Computed values

When a neutral Ge antisite on the Si site (next to 2 Ge and 8 Mo) in monoclinic V2Mo8Ge3Si3 in C2 (32-atom simulation cell) is calculated with DFT-r2SCAN, the average outward breathing displacement of the defect's nearest neighbours is 0.028 angstrom and the maximum atomic displacement in the host lattice is 0.032 angstrom.
When a neutral Te monovacancy in trigonal W2SSe2Te in P3m1 (24-atom simulation cell) is calculated with r²SCAN+D3(BJ), the average outward breathing displacement of the defect's nearest neighbours is -0.123 angstrom and the maximum atomic displacement in the host lattice is 0.155 angstrom.
When a neutral N vacancy (site 1 of 3) in Hf2Ti6CN7 in I4/mmm (32-atom cell) is calculated with DFT-PBEsol, the average outward breathing displacement of the defect's nearest neighbours is 0.072 angstrom and the maximum atomic displacement in the host lattice is 0.115 angstrom.
We ran DFT-PBEsol on a neutral single vacancy in cubic Rb in Im-3m (32-atom simulation cell) and found that its average outward breathing displacement of the defect's nearest neighbours is -0.158 angstrom and its maximum atomic displacement in the host lattice is 0.158 angstrom.
We ran DFT-PBE on a neutral Ca monovacancy in orthorhombic CsCaCl3 in Cmmm (-1.5% biaxial strain in the (110) plane of the ordered structure, 30-atom supercell) and found that its average outward breathing displacement of the defect's nearest neighbours is 0.034 angstrom and its maximum atomic displacement in the host lattice is 0.198 angstrom.
We ran DFT-r2SCAN on a neutral Ga monovacancy in trigonal GaSb in P3m1 (36-atom simulation cell) and found that its average outward breathing displacement of the defect's nearest neighbours is -0.216 angstrom and its maximum atomic displacement in the host lattice is 0.325 angstrom.
When a neutral Si-on-Pt antisite in ThPt2Si2 in Immm (under -1.2% of biaxial strain in the (100) plane, 25-atom cell) is calculated with DFT-PBEsol, the average outward breathing displacement of the defect's nearest neighbours is 0.074 angstrom and the maximum atomic displacement in the host lattice is 0.111 angstrom.
We ran PBE+D3(BJ) on a neutral Se antisite on the Te site in rhombohedral ordered AlTe0.5Se0.5 in R3m (52-atom simulation cell) and found that its average outward breathing displacement of the defect's nearest neighbours is -0.091 angstrom and its maximum atomic displacement in the host lattice is 0.107 angstrom.
We ran r²SCAN+D3(BJ) on a neutral O monovacancy (site 1 of 2) in monoclinic Hg2SO4 in P2/c (28-atom simulation cell) and found that its average outward breathing displacement of the defect's nearest neighbours is -0.316 angstrom and its maximum atomic displacement in the host lattice is 1.204 angstrom.
When a neutral W antisite on the Ru site (site 2 of 2) in hexagonal ordered W0.5Mo0.5Ru3 in P-6m2 (24-atom simulation cell) is calculated with DFT-PBE, the average outward breathing displacement of the defect's nearest neighbours is 0.019 angstrom and the maximum atomic displacement in the host lattice is 0.113 angstrom.
When a neutral Se-on-Te antisite in Ga2TeSe in P-6m2 (32-atom cell) is calculated with PBE+D3(BJ), the average outward breathing displacement of the defect's nearest neighbours is -0.065 angstrom and the maximum atomic displacement in the host lattice is 0.065 angstrom.
We ran DFT-PBEsol on a neutral Ga monovacancy in L10 TiGa in P4/mmm (32-atom simulation cell) and found that its average outward breathing displacement of the defect's nearest neighbours is -0.020 angstrom and its maximum atomic displacement in the host lattice is 0.050 angstrom.
We ran rev-vdW-DF2 on a neutral single vacancy (site 1 of 2) in graphite (C) in P6_3/mmc (48-atom simulation cell) and found that its average outward breathing displacement of the defect's nearest neighbours is 0.014 angstrom and its maximum atomic displacement in the host lattice is 0.036 angstrom.
When a neutral Mo monovacancy in trigonal WMoSTe3 in P3m1 (24-atom simulation cell) is calculated with rev-vdW-DF2, the average outward breathing displacement of the defect's nearest neighbours is -0.093 angstrom and the maximum atomic displacement in the host lattice is 0.104 angstrom.
When a neutral O vacancy (site 2 of 2) in BaSrHf2O6 in Cmmm (30-atom cell) is calculated with DFT-PBE, the average outward breathing displacement of the defect's nearest neighbours is 0.008 angstrom and the maximum atomic displacement in the host lattice is 0.177 angstrom.
When a neutral N monovacancy in willemite-II Si3N4 in I-43d (28-atom simulation cell) is calculated with DFT-r2SCAN, the average outward breathing displacement of the defect's nearest neighbours is -0.049 angstrom and the maximum atomic displacement in the host lattice is 0.071 angstrom.